Computed values

r2SCAN+rVV10 and r2SCAN run on BiInS3 (space group Pnma) finished: mean longitudinal polar phonon = 28 meV
DFT-r2SCAN run on CaLu₂S₄ (space group Pnma) finished: mean longitudinal polar phonon = 39 meV
r2SCAN+rVV10 and r2SCAN run on In₄SiS₄ (space group Cc) finished: mean longitudinal polar phonon = 18 meV
DFT-r2SCAN run on MgMoN₂ (space group P6₃/mmc) finished: mean longitudinal polar phonon = 67 meV
r2SCAN+rVV10 and r2SCAN run on MgCd7Te8 (space group F-43m) finished: mean longitudinal polar phonon = 21 meV
r2SCAN+rVV10 and r2SCAN run on InGeAsS (space group P3m1) finished: mean longitudinal polar phonon = 34 meV
DFT-r2SCAN run on Ir2Se3 (space group R-3c) finished: mean longitudinal polar phonon = 30 meV
r2SCAN+rVV10 and r2SCAN run on ScSiTe₃ (space group P3̄1m) finished: mean longitudinal polar phonon = 29 meV